Formula & System & Functional & Remark & Result \\
\hline
aluminum arsenide (AlAs) & iron interstitial defect (Fe_i), neutral, 2 unpaired electrons & DFT (PBEsol) & - & on-site force constant of Fe (in any direction) 3.7 eV/Å² \\
low-density non-crystalline InGaZnO4 (mass density 5.24 g/cm³) & H atom (of a hydroxyl; nearest O at 0.963 and 2.64 Å; its O has Zn at 1.95 Å (which has 4 O), In at 2.19 Å (6 O)) at interstitial H (charge -1; as a hydroxyl; nearest metals Zn at 2.5 Å, Ga at 2.7 Å, In at 2.9 Å, Ga at 3.3 Å and Ga at 3.6 Å) & HSE06 on r2SCAN geometries & such values missed their lab check, which had only other elements; a learned potential made the glass; metals trap two of the electrons, and in HSE06 such forms are almost never as stable as charge +1; includes a lasting rearrangement of the glass & quadrupole coupling C_Q of ²H 0.315 MHz; field-gradient asymmetry η 0.07 \\